Simulation summary

| crystal | space group | functional | maximum longitudinal piezoelectric modulus e [C/m2] | unsigned hydrostatic piezo coefficient d_h [pC/N] | largest electromechanical coupling k_t² [%] | highest electromechanical coupling k² in the thickness-shear mode [%] | thin-film piezo coefficient e31f (max.) [C/m2] | highest figure of merit for piezoelectric energy harvesting [GPa] |
|---|---|---|---|---|---|---|---|---|
| ZnH4C4O4 | C2 | r²SCAN | 0.40 | 9.3 | 6.7 | 11.9 | 0.12 | 0.38 |